Calculated properties

Mg₂Y₂AgAu₃ (No. 107) by GGA-PBEsol => longitudinal wave velocity of the polycrystalline aggregate 3.610 km s⁻¹, polycrystalline shear wave velocity 1.818 km s⁻¹, Debye temperature from elastic constants 223.3 K
Zr₄Au₄AlGa₃ (No. 215) by MACE-MPA-0 (machine-learned potential) => longitudinal wave velocity of the polycrystalline aggregate 4.153 km s⁻¹, polycrystalline shear wave velocity 2.006 km s⁻¹, Debye temperature from elastic constants 243.2 K